| Crystal | Case | Method | Remark | Electronic reaction energy [eV] | Reaction free energy with each gas at 1 bar (200 °C) [eV] | Reaction free energy with each gas at 1 bar (300 °C) [eV] | Reaction free energy with each gas at 1 bar (400 °C) [eV] |
|---|---|---|---|---|---|---|---|
| reaction Rh(cod)Cp(g) + 23/2 O3(g) → Rh(s) + 13 CO2(g) + 17/2 H2O(g) | cod: 1,5-cyclooctadiene | RPBE//rev-vdW-DF2 | this method missed its lab check, putting depositions too far uphill | -88.06 | -93.79 | -95.08 | -96.36 |
| reaction Ti(N(CH3)2)3Cp(g) → TiN(s) + 21/4 C(s) + N2(g) + 23/4 CH4(g) | - | RPBE//rev-vdW-DF2 | this method missed its lab check, putting depositions too far uphill | -5.72 | -9.69 | -10.42 | -11.12 |
| the reaction Ti(CH3)2Cp2(g) + 5 Al(CH3)3(g) + 17/2 H2(g) → Al3Ti(s) + 2 AlCp(g) + 17 CH4(g) | - | rev-vdW-DF2 | this method missed its lab check, putting depositions too far uphill | -9.66 | -9.81 | -10.11 | -10.34 |
| reaction ZrCpCl3(g) + 2 SiH4(g) → ZrSi2(s) + CpH(g) + 2 H2(g) + 3 HCl(g) | - | r²SCAN+rVV10//rev-vdW-DF2 | this method missed its lab check, putting depositions too far uphill | 3.58 | 1.87 | 1.53 | 1.18 |
| reaction Ru(PhEt)(chd)(g) + 35/6 O3(g) → Ru(s) + C6H6(g) + 8 CO2(g) + 9/2 H2(g) + 3/2 H2O(g) | PhEt: ethylbenzene, chd: 1,3-cyclohexadiene | RPBE//rev-vdW-DF2 | this method missed its lab check, putting depositions too far uphill | -43.67 | -49.40 | -50.47 | -51.54 |
| deposition of solid Mo from MoCl5 vapor and 5/4 equiv of gaseous SiH4 with 5/4 SiCl4 and 5/2 H2 as gaseous byproducts | - | rev-vdW-DF2 | this method missed its lab check, putting depositions too far uphill | -3.28 | -3.94 | -4.06 | -4.19 |
| the reaction NiCp(NO)(g) + 5 O2(g) → Ni(s) + 5 CO2(g) + 3/2 H2(g) + 1/2 N2(g) + H2O(g) | - | rev-vdW-DF2 | this method missed its lab check, putting depositions too far uphill | -22.68 | -23.88 | -24.10 | -24.33 |
| reaction 13 Al(CH3CH(CH2)CH3)3(g) + 9 Cu(P(CH3)3)(acac)(g) → Cu9Al4(s) + 9 Al(CH3CH(CH2)CH3)2(acac)(g) + 21 CH3C(CH2)CH3(g) + 9 P(CH3)3(g) + 21/2 H2(g) | acac: acetylacetonate | rev-vdW-DF2 | this method missed its lab check, putting depositions too far uphill | -9.10 | -29.93 | -33.59 | -37.26 |
| the reaction Sc(N(CH3)2)3(g) + 1/3 Si3H8(g) → ScSi(s) + 3 CH3NCH2(g) + 17/6 H2(g) | - | r²SCAN+rVV10//rev-vdW-DF2 | this method missed its lab check, putting depositions too far uphill | 2.92 | -0.34 | -0.91 | -1.49 |
| reaction Cu(hfac)(vtms)(g) + 7/6 [AlH(CH3)2]3(g) → CuAl2(s) + Al(hfac)(CH3)2(g) + 1/2 Al(CH3)3(g) + vtms(g) + 7/2 CH4(g) | hfac: hexafluoroacetylacetonate, vtms: vinyltrimethylsilane, SiC5H12 | rev-vdW-DF2 | this method missed its lab check, putting depositions too far uphill | -3.34 | -5.45 | -5.91 | -6.35 |
| overall reaction Mo(C6H6)2(g) + Si2Cl6(g) + 3H2(g) = MoSi2(s) + 2C6H6(g) + 6HCl(g) | - | rev-vdW-DF2 | this method missed its lab check, putting depositions too far uphill | 1.46 | -0.71 | -1.16 | -1.60 |
| the reaction Ti(N(CH3)2)4(g) + 6 SiH2Cl2(g) → TiSi2(s) + 4 SiHCl3(g) + 4 CH3NCH2(g) + 6 H2(g) | - | r²SCAN+rVV10//rev-vdW-DF2 | this method missed its lab check, putting depositions too far uphill | 5.08 | 0.21 | -0.64 | -1.50 |
| platinum film growth reaction PtF6(g) + 3 HCHO(g) → Pt(s) + 3 CO(g) + 6 HF(g) | - | r²SCAN+rVV10//rev-vdW-DF2 | this method missed its lab check, putting depositions too far uphill | -7.40 | -10.82 | -11.51 | -12.20 |
| reaction 2 Co(iPr-amd)2(g) + SiH2I2(g) → Co2Si(s) + 2 HiPr-amd(g) + 2 CH3CH(CH3)NCCH2(g) + 2 CH3CN(g) + C2H4(g) + 2 H2(g) + 2 HI(g) | HiPr-amd: N,N'-diisopropylacetamidine, iPr-amd: N,N'-diisopropylacetamidinate | r²SCAN+rVV10//rev-vdW-DF2 | this method missed its lab check, putting depositions too far uphill | 6.30 | -0.81 | -2.10 | -3.38 |
| reaction Cu(acac)2(g) + 2/7 (CH3)3CNH2(g) → Cu(s) + 2 CH3CHO(g) + 16/7 CH3CCH(g) + 2/7 CO(g) + 2/7 NO(g) + 5/7 O2(g) | acac: acetylacetonate | r²SCAN+rVV10//rev-vdW-DF2 | this method missed its lab check, putting depositions too far uphill | 9.66 | 5.71 | 4.98 | 4.26 |
| the reaction WCl5(g) + 5/4 Si2H6(g) → W(s) + 5/2 SiCl2(g) + 15/4 H2(g) | - | r²SCAN+rVV10//rev-vdW-DF2 | this method missed its lab check, putting depositions too far uphill | 0.82 | -1.83 | -2.32 | -2.82 |
| reaction 12 ScSi(s) + Sc(Me-amd)3(g) → 7 ScH2(s) + 6 ScN(s) + 12 SiC(s) + 13/2 H2(g) | Me-amd: N,N'-dimethylacetamidinate | optB88-vdW//rev-vdW-DF2 | this method missed its lab check, putting depositions too far uphill | -21.29 | -25.04 | -25.20 | -25.38 |
| the reaction 5 MoH2Cp2(g) + 6 SiH2I2(g) → Mo5Si3(s) + 10 CpH(g) + 3 SiI4(g) + 6 H2(g) | - | rev-vdW-DF2 | this method missed its lab check, putting depositions too far uphill | -2.59 | -7.63 | -8.72 | -9.78 |
| reaction [RhCl(CO)2]2(g) → 2 Rh(s) + 2 C(s) + 2 CO2(g) + Cl2(g) | - | optB88-vdW//rev-vdW-DF2 | this method missed its lab check, putting depositions too far uphill | 0.19 | -0.68 | -0.85 | -1.02 |
| reaction 2 Co(s) + SiH(CH3)3(g) → Co2Si(s) + 1/2 C(s) + 5/2 CH4(g) | - | r²SCAN+rVV10//rev-vdW-DF2 | not checked against measurements | -1.39 | -2.09 | -2.24 | -2.38 |
| reaction TaH3Cp2(g) + 2 SiH4(g) → TaSi2(s) + 2 CpH(g) + 9/2 H2(g) | - | RPBE//rev-vdW-DF2 | this method missed its lab check, putting depositions too far uphill | -0.67 | -2.81 | -3.24 | -3.67 |
| reaction 5 TiCpCl3(g) + 27/2 Si2Cl6(g) + 5/2 H2(g) → Ti5Si3(s) + 24 SiCl4(g) + 5 CpH(g) | - | optB88-vdW//rev-vdW-DF2 | this method missed its lab check, putting depositions too far uphill | 7.23 | 2.87 | 2.04 | 1.27 |
| reaction Co(acac)2(g) + 2 SiH4(g) → CoSi2(s) + 2 CH3CCH(g) + 2 HCHO(g) + 2 CO(g) + 5 H2(g) | acac: acetylacetonate | rev-vdW-DF2 | this method missed its lab check, putting depositions too far uphill | 6.67 | 0.30 | -0.84 | -2.00 |
| reaction Ni(Me-amd)2(g) + Si2H6(g) → NiSi2(s) + 2 CH3NC(CH3)NCH2(g) + 4 H2(g) | Me-amd: N,N'-dimethylacetamidinate | optB88-vdW//rev-vdW-DF2 | this method missed its lab check, putting depositions too far uphill | 0.60 | -2.12 | -2.59 | -3.07 |
| reaction CoH(PF3)4(g) + (CH3)3CNH2(g) → Co(s) + 4 PF3(g) + 1/4 C2H4(g) + HCN(g) + 5/2 CH4(g) | - | r²SCAN+rVV10//rev-vdW-DF2 | this method missed its lab check, putting depositions too far uphill | 4.16 | -0.59 | -1.48 | -2.35 |
| NiAl(s) growth from the gas-phase reactants Ni(CO)4 + 2 Al(CH3)2Cl with Al(CH3)Cl2, 4 CO and 3 CH3 as gaseous by-products | - | rev-vdW-DF2 | this method missed its lab check, putting depositions too far uphill | 7.09 | 3.49 | 2.83 | 2.18 |
| reaction 5 Ta(CH3)3Cl2(g) + 25/4 N2H4(g) → Ta5N6(s) + 13/4 N2(g) + 15 CH4(g) + 10 HCl(g) | - | rev-vdW-DF2 | this method missed its lab check, putting depositions too far uphill | -19.75 | -30.11 | -31.89 | -33.65 |
| reaction Cu(P(CH3)3)(acac)(g) + 2 Al(CH3)3(g) → CuAl(s) + Al(acac)(CH3)2(g) + P(CH3)3(g) + 4 CH3(g) | acac: acetylacetonate | r²SCAN+rVV10//rev-vdW-DF2 | this method missed its lab check, putting depositions too far uphill | 3.52 | 1.44 | 1.09 | 0.73 |